DFT results

With r2SCAN, we obtain for interstitial Ga in amorphous HfO2 (q = +3, mean over supercells) (remark: a learned potential made the glass; a saddle is unconfirmed) a Bader charge of gallium (Ga) at the saddle point of the diffusion hop of 1.90 e, a M_tot (migration transition state) of 0.0 μB, a NN distance of Ga (migration transition state, TS) of 1.77 Å and a host strain energy at the saddle point of the hop of 7.41 eV. With r2SCAN, we obtain for molybdenum-site gallium (GaMo) in orthorhombic Mo2C (Pbcn, orthorhombic) a Bader charge on Ga of 0.71 e, a Ga site moment, m(Ga) of 0 μB, an Ω_rel of -0.3 Å^3, a nearest Ga–C separation of 2.16 Å and a nearest Ga–Mo separation of 2.69 Å. With r2SCAN, we obtain for Cd on Ga's site in CuAu-I ordered InGaAs2 (P-4m2) (In and Ga in alternate (001) planes (the real alloy is mostly random), charge -1, atom: Ga with 4 As at 2.42 to 2.49 Å, 4.2 Å from the defect) a Ga Bader charge q (ground state) of 0.68 e and a Bader charge difference Δq of Ga (defective minus pristine crystal) of 0.00 e. Calculations on a zinc–oxygen defect pair (ZnGa–OAs) in ZB GaAs (q = 0) with r2SCAN yield a q_Bader(Ga) averaged over 3 atoms 2.8 Å from the defect center of 0.91 e, a q_Bader(As) averaged over 3 atoms 3.2 Å from the defect center of -0.69 e, a q_Bader(As) averaged over 2 atoms 4.0 Å from the defect center of -0.67 e, a q_Bader(Ga) averaged over 2 atoms 4.2 Å from the defect center of 0.67 e, a q_Bader(As) averaged over 3 atoms 5.0 Å from the defect center of -0.67 e and a q_Bader(Ga) averaged over 3 atoms 5.1 Å from the defect center of 0.66 e.